ScInN2 in No. 123, uniaxial [001] strain of +1.5%, laterally clamped / DFT-PBEsol / softest optical mode frequency at q = 0 (negative if unstable): 148.5 cm⁻¹